First-principles data

Q: What does HSE06 hybrid DFT give for AgBa₂SbO₆ [I4/m, tetragonal] (-2.4% strain applied along the [001] axis)?
A: The cell volume per atom is 14.3 Å3/atom.